Calculated properties

MgRh4Zn2In in P4/mmm, Al substituting for Mg, 1 in 4; DFT-HSE06; density of states within about 0.4 eV of the Fermi energy 0.307 states/eV per atom
Ge$_2$MoSi$_2$V in Aem2; DFT-r2SCAN; average distance d$_{avg}$ from Si to the 10 nearest atoms 2.646 angstrom